DFT results

Q: What does PBE give for triclinic HFeO<sub>2</sub> (P-1)?
A: The magnetic moment is 0.0 μB per atom.

Q: What does PBEsol give for trigonal TiSiC<sub>2</sub> (P3m1) ((0001) in-plane biaxial strain of -0.8%)?
A: The theoretical band gap is 0.6 eV.

Task: estimate the CHGNet 0.3.0 (machine-learned potential) result for Na2CoNiO4 (P-3m1) (-0.8% biaxial strain in the (0001) plane).
Answer: energy relative to the unstrained cell 0.884 meV/atom and mean in-plane stress, positive in tension -1.595 GPa

Q: What does vdW-DF-cx give for rhombohedral ordered In<sub>0.5</sub>Al<sub>0.5</sub>P (R3m) ((0001) biaxial strain, ε<sub>∥</sub> = +2%, ε<sub>⊥</sub> = 0)?
A: The electron effective mass is 0.11 electron masses.